Crystal & System & Theory & Remark & Energy of substitutional Th above the most favourable Th configuration there [eV] & E(Th_Ir + V_Ir pair) − E(most stable Th state there) [eV] \\
\hline
Th diffusion along the coincidence-site-lattice interface between Ir(111) and Al-terminated α-Al$_2$O$_3$(0001) & matched at 3:1 surface cells, rotated by 30°, Al2O3 strained by -1.1% and -1.1% & DFT-PBEsol & the same calculation in r2SCAN missed its lab check; an idealized interface; the cell's two interfaces act on each other across the thin layer & 0.67 & 0.00 \\